Simulation summary

Sc4Ba3O9 (R3), on the lattice of Sr3Sc4O9; DD-r²SCANH; theoretical electronic band gap: 5.8 eV
Zn2Sb2O7 (C2/m), +1.2% uniaxial strain along [001]; HSE06; theoretical electronic band gap: 3.5 eV